Simulation summary

r2SCAN meta-GGA predicts that Ti8Ru8Ir8Ga7Si (F-43m) has an elastic shear modulus of 107 GPa and a Young modulus of 281 GPa.